At the r2SCAN with HSE06 band edges level, O-site S (SO) in triclinic silver dimolybdate (P-1) (site 2i at 0.14 0.75 0.84) (remark: further charges may be stable) shows an E(0/1+) - E_VBM of 0.85 eV and a donor ionization energy (0/1+) of 2.23 eV.

At the r2SCAN with HSE06 band edges level, N on O's site in Sb4O4(SO4)(OH)2 (Pca21) (site 4a at 0.12 0.49 0.59) (remark: further charges may be stable) shows an E(0/1+) - E_VBM of 0.51 eV, a donor ionization energy (0/1+) of 4.14 eV, an acceptor ionization energy (1-/0) of 0.95 eV and an E_CBM - E(1-/0) of 3.70 eV.

According to r2SCAN with HSE06 band edges, La-site Mg (MgLa) in orthorhombic lanthanum yttrium oxide (Pnma) (remark: further charges may be stable) has an E(1-/1+) - E_VBM of 0.95 eV and an E_CBM - E(1-/1+) of 5.36 eV.

At the r2SCAN meta-GGA level, La on Hf's site next to Sc on Hf's site in HfZrO4 (Pc) (an ordered alloy) (remark: the host may rearrange around La_Hf–Sc_Hf(0)) shows an E(2-/0) - E_VBM of 0.50 eV.

At the DD-RSH-CAM level, a vacancy on the Te sublattice (VTe) in trigonal Ge3TeSe2 (P3m1) (remark: further charges may be stable) shows an acceptor ionization energy (1-/0) of 0.00 eV, an E_CBM - E(1-/0) of 0.55 eV, an E(2-/1-) - E_VBM of 0.00 eV and an E_CBM - E(2-/1-) of 0.55 eV.

At the r2SCAN with HSE06 band edges level, Si-site Al (AlSi) in monoclinic Ca4SiN4 (P21/c) (remark: further charges may be stable) shows an acceptor ionization energy (1-/0) of 0.73 eV and an E_CBM - E(1-/0) of 1.74 eV.

According to r2SCAN+rVV10 with HSE06 band edges, a Te self-interstitial (Te_{i}) in tetragonal ordered Hg0.25Cd0.75Te (I-42m) has an E(1+/2+) - E_VBM of 0.18 eV, an E_CBM - E(1+/2+) of 0.97 eV, an E(0/1+) - E_VBM of 0.28 eV and a donor ionization energy (0/1+) of 0.87 eV.

According to HSE06 hybrid DFT, a vacancy on the N sublattice (VN) in wurtzite aluminum nitride has an acceptor ionization energy (1-/0) of 4.78 eV, an E_CBM - E(1-/0) of 0.82 eV, an E(2-/1-) - E_VBM of 5.38 eV and an E_CBM - E(2-/1-) of 0.22 eV.